ordered Sn0.0625Ge0.0625Si0.875 [No. 115] by GFN1-xTB (tight binding) (remark: without LO-TO splitting) => highest Γ-point phonon frequency 453 cm^-1